Compound; Space group; System; Method; Remark; Result
monoclinic HfO2; P21/c; Ba on Hf's site next to S on O's site, in its lowest form at each charge; r2SCAN; "its two charges lie on unlike sites or axes; not checked against measurements"; "transition level ε(0/2+) measured from the VBM 1.52 eV; linear pressure coefficient of ε(+2/0) − E_VBM -1 meV/GPa; pressure coefficient of the depth of the (+2/0) charge transition level below the conduction band edge 6 meV/GPa"
gas-phase ligand-exchange reaction TiF4 + TiCl4 → TiClF3 + TiCl3F; -; -; ωB97M-V//ωB97X-D3(BJ); not checked against measurements; "enthalpy change from reactants to products at 298 K 2.2 kJ/mol; Gibbs free energy change for the reaction at 100 °C and 1 bar -6.7 kJ/mol; Gibbs free energy change for the reaction at 200 °C and 1 bar -9.2 kJ/mol; Gibbs free energy change for the reaction at 300 °C and 1 bar -11.7 kJ/mol; Gibbs free energy change for the reaction at 400 °C and 1 bar -14.3 kJ/mol"
alpha-quartz SiO2; -; Sn incorporated on the Si sublattice neighboring the Si vacancy, spin magnetic moments of 1 and 0 μB in charge states -1 and -2, respectively, metastable in charge state -2; HSE06; "the same atoms are lower as another defect; it has rearranged away from the named sites; such values missed their lab check"; "Franck–Condon shift dFC in charge state -1, from the geometry of charge state -2 1.57 eV; Franck–Condon shift dFC in charge state -2, from the geometry of charge state -1 1.94 eV"
amorphous oxide of In and Zn in the atomic ratio 1:2; -; "O atom (neighbours Zn at 1.93 Å (which has 4 O), In at 2.05 Å (5 O), In at 2.13 Å (6 O); 3.23 Å from the defect) at an O vacancy (charge +2; the missing O was bonded to 3 Zn; nearest metals Zn at 2.1 Å, Zn at 2.2 Å, Zn at 2.8 Å, Zn at 2.8 Å and Zn at 3.2 Å), 1 eV broadening, energies calibrated against the measured ZnO peak"; r²SCAN with a full core hole; "not checked against measurements; a learned potential made the glass"; "O K-edge XANES peak height (absolute cross section, peak 1 of 2) 0.70 Mb; O K-edge XAS intensity at the top of peak 2 of 2 (as a cross section) 0.96 Mb"
amorphous In-Ga-Zn oxide (In:Ga:Zn = 1:4:1); -; In atom (bonded to 5 O at 2.04 to 2.51 Å), defect-free, quenched sample 3; r²SCAN with semicore states; "such values missed their lab check, which had only other elements; a learned potential made the glass"; C_Q (e²qQ/h) of ¹¹⁵In -318 MHz
an O vacancy near the interface of HfO2 on GaN(0001); -; 3.5 Å into the amorphous HfO2 from interface 2, the N face, (000-1), of GaN against HfO2, at a site bonded to 4 Hf; r2SCAN; "one site in one model; one charge is only metastable; includes a wider rearrangement of the stack; a nearby site is lower; a lower state of another sort isn't counted; not converged with the cell's size; a lower structure may be missing; the same calculation in HSE06 missed its lab check"; "+2/+1 trap level above the GaN valence band edge 4.03 eV; +2/0 trap level above the GaN valence band edge 3.37 eV"
unsupported (001) nanosheet comprising 6 cationic layers of m-HfO2 (P21/c); -; 2x1 cell, bare film, Ti-doped at 1 Hf sites, cell area 53 Å², dopants at the surface cation sites; PBEsol on r²SCAN+rVV10 geometries; "the same calculation in r2SCAN+rVV10 missed its lab check; includes a lasting rearrangement of the host"; Ti segregation energy relative to the film centre (negative if favourable) -0.928 eV per Ti
reaction MoCp(CO)2(NO)(g) + 1/9 NH3(g) → Mo(s) + 5/6 CpH(g) + 17/6 CO(g) + 5/9 N2(g) + 1/6 H2O(g); -; -; ωB97M(2) with measured sublimation enthalpies; the same calculation in ωB97M-V missed its lab check; change in enthalpy on reaction, ΔH, at 298 K 0.19 eV
amorphous form of InGaZnO4; -; "In atom (bonded to 6 O; 3.70 Å from the defect) at an O vacancy holding one H (charge -1; as H on metal; the missing O was bonded to 2 In and 2 Zn; nearest metals Zn at 1.8 Å, Zn at 2.0 Å, In at 2.1 Å, In at 2.6 Å and Zn at 3.8 Å)"; r2SCAN; "such values missed their lab check, which had only other elements; a learned potential made the glass; it may ionize in a larger cell; metals trap two of the electrons, and in HSE06 such forms are almost never as stable as charge +1"; "C_Q (e²qQ/h) of ¹¹⁵In -95 MHz; ηQ 0.51"
amorphous Nb2O5 network; -; reaction Nb-O + CH3OH → Nb-OCH3 + H-O of one molecule with one Nb-O bond, attack on Nb bonded to 6 O, cleaving one typical 2.15 Å bond to O that links 3 Nb, at 118° and 131° to that bond; transition-state theory on r²SCAN+rVV10; "not checked against measurements; a learned potential made the glass; other bonds change too; the search is unsure in glasses with a metal; includes the molecule's move from another atom, where it may react more easily; the attacked bond doesn't fully break; no tunnelling or back reaction"; "log10 of the first-order rate constant in s⁻¹ at 400 °C for a molecule adjacent to the bond 2.5; log10 of the first-order rate constant in s⁻¹ at 900 °C for a molecule adjacent to the bond 7.0"
a free-standing (010) film of 6 cation layers cut from polar orthorhombic (Pca21) Hf0.5Zr0.5O2; -; polar axis c, Hf and Zr in alternate planes, with 2 H2O taken up on each face per 27 Å² cell; r²SCAN on r²SCAN+rVV10 geometries; not checked against measurements; E_form from bulk monoclinic P21/c and free molecular H2O at 0 K 6.9 meV per cation
wurtzite AlN; P63mc; Li on Al's site next to Li on Al's site, in its lowest form at each charge; r2SCAN; "the pair may not be bound; not checked against measurements"; "relaxation volume at charge -3, Fermi level at the top of the valence band 7.8 Å³; relaxation volume (charge state -3, electron reservoir at the CBM) -12.5 Å³; dE_f/dε_∥ ((001) biaxial strain, tension positive, charge state -3, EF = E_VBM) -538 meV/%; minimum ∂E_form/∂ε over orientations, uniaxial tension along [100] with lateral relaxation, charge state -3, Fermi level at Ev -195 meV/%; max ∂E_form/∂ε for [100] uniaxial stress, tension positive, maximum taken over orientations, charge state q = -3, εF = VBM -190 meV/%"
tetragonal (P42/nmc) ZrO2 with Pr on 12.5% of the cation sites and compensating vacancies on 3.12% of the O sites; -; stress-free, one quasi-random Zr28Pr4O62 cell; r2SCAN; the same calculation in r2SCAN+rVV10 missed its lab check; "mean static k value at fixed strain 41.2; lowest principal low-frequency permittivity at constant strain, electronic plus ionic 25.4; middle eigenvalue of the static dielectric tensor at fixed strain 41.3; largest eigenvalue of the static dielectric tensor at fixed strain 57.0"
N2O on fluorinated rutile SnO2(110) (4.7 terminal F and 4.7 bridging F per nm²); -; non-dissociative adsorption, θ = 0.78 nm⁻²; r²SCAN+rVV10; -; "distortion energy of the surface on adsorption 0.01 eV; adsorbate deformation energy 0.00 eV; interaction energy of adsorbate and substrate frozen in their adsorbed geometries -0.31 eV; nonlocal vdW term of the adsorption energy -0.13 eV; ΔZPE of adsorption 0.02 eV; maximum adsorbate vibrational wavenumber (harmonic approximation) 2357 cm⁻¹"
TiN; Fm-3m; ordered alloy formed by replacing 1 out of every 8 Ti atoms with Nb, neutral Ti7NbN8 cell of symmetry Fm-3m, in tension along [100], other stresses relaxed; r2SCAN; -; "dilatation at 13.6% applied strain in tension 9.2 %; dilatation at 15% applied strain in tension 10.1 %; dilatation at 17.5% applied strain in tension 11.8 %"
gaseous WCl5(NHtBu); -; name: (tert-butylamido)pentachlorotungsten; r²SCAN-D4//ωB97X-D3(BJ); not checked against measurements; "vertical ionization potential 9.26 eV; vertical first electron affinity 3.17 eV; adiabatic electron affinity EA_ad 3.44 eV; vertical photodetachment energy of the anion 3.55 eV"
amorphous multicomponent oxide with In, Ga and Zn cations in a mole ratio of 2:3:1; -; "Zn atom (bonded to 4 O; 3.26 Å from the defect) at an O vacancy holding one H (charge +1; as H on metal; the missing O was bonded to 2 In and 1 Ga; nearest metals Ga at 1.9 Å, In at 1.9 Å, In at 2.5 Å, Ga at 2.9 Å and Zn at 3.0 Å)"; LAK on r²SCAN geometries; "such values missed their lab check; a learned potential made the glass; the sign means little, as η is near 1"; ⁶⁷Zn NMR quadrupolar coupling parameter C_Q 5.4 MHz
isolated In adatom at the A step of stepped Co(0001) (square microfacet); -; -; transition-state theory on RPBE; "the same calculation in r2SCAN+rVV10 missed its lab check on barriers; the prefactor is assumed, and may be tenfold off"; "step-down rate per path via exchange with a step-edge atom at 25 °C 0.34 s⁻¹; step-down rate per path via exchange with a step-edge atom at 100 °C 95 s⁻¹; step-down rate per path via exchange with a step-edge atom at 250 °C 59000 s⁻¹; step-down rate per path via exchange with a step-edge atom at 400 °C 2.1e+06 s⁻¹"
RuSi; Pm-3m; Be migration by the vacancy mechanism, on Ru's site, paired with a vacancy of Ru, rich limits set by the pure elements or spontaneous vacancies, ignoring other compounds; optB86b-vdW on r²SCAN geometries; "the same calculation in r2SCAN missed its lab check; an upper bound; diffusion in real samples may be far faster"; "activation energy of diffusion with equilibrium vacancies, Ru-rich 4.25 eV; activation energy of diffusion with equilibrium vacancies, Si-rich 3.65 eV"
cubic HfC; Fm-3m; vacancy-mediated Fe diffusion, substituting for C, as a complex with a vacant C site; optB86b-vdW on r²SCAN geometries; -; μ(Fe) at the transition state 1.12 μB
amorphous multicomponent oxide with In, Ga and Zn cations in a mole ratio of 3:1:2; -; "Zn atom (bonded to 4 O; 2.73 Å from the defect) at an O vacancy with one H 2.8 Å away (charge -1; as H on metal; the missing O was bonded to 1 In, 1 Ga and 2 Zn; the metals nearest to the vacant site are Ga at 1.5 Å, In at 1.8 Å, Zn at 2.7 Å, Zn at 2.9 Å and Zn at 3.0 Å)"; r2SCAN; "such values missed their lab check; a learned potential made the glass; it may ionize in a larger cell; metals trap two of the electrons, and in HSE06 such forms are almost never as stable as charge +1"; "⁶⁷Zn NMR quadrupolar coupling parameter C_Q 45.9 MHz; ηQ 0.14"
2H-MoSe2:Tc (P63/mmc, [Tc] = 6.7×10²⁰ cm⁻³, 4.17% of Mo sites); -; layered bulk, q = 0 dopants in a periodic supercell, cell fixed at the host r2SCAN+rVV10 lattice, dopant site mm2, spin-orbit coupling not included; r²SCAN on r²SCAN+rVV10 geometries; "not checked against measurements; another form is close in energy, and other methods may prefer it; one dopant per cell can't show mixed charge states"; number of free carriers each dopant contributes to the host bands 0.00
interstitial H near the interface of SiO2 on the polar faces of Al0.25Ga0.75N; -; 1.0 Å into the amorphous SiO2 from interface 1, the metal face, (0001), of Al0.25Ga0.75N against SiO2, bonded to 1 O at charge +1, bonded to 1 Ga at charge -1; HSE06; one site in one model; "integrated spin density in charge state -1 0.00 μB; H–Ga bond length, the shortest bond of the H atom, in charge state -1 1.539 Å; intrinsic atomic orbital (IAO) partial charge of H in charge state -1 -0.10 e"
amorphous multicomponent oxide with In, Ga and Zn cations in a mole ratio of 3:2:1; -; "O atom (neighbours Zn at 2.04 Å (which has 4 O), Zn at 2.05 Å (3 O), In at 2.06 Å (6 O), In at 2.13 Å (6 O); 3.56 Å from the defect) at an O vacancy holding one H (charge -1; as H on metal; the missing O was bonded to 1 In, 1 Ga and 1 Zn; nearest metals In at 1.9 Å, Ga at 2.0 Å, Zn at 2.4 Å, In at 2.5 Å and Ga at 3.0 Å)"; LAK ΔSCF on r²SCAN geometries; "not checked against measurements; a learned potential made the glass; it may ionize in a larger cell; metals trap two of the electrons, and in HSE06 such forms are almost never as stable as charge +1; includes a lasting rearrangement of the glass; without the cell's charged background, about 0.2 eV higher per unit of positive charge"; O 1s XPS binding energy shift vs. the mean over O atoms in the defect-free film -0.18 eV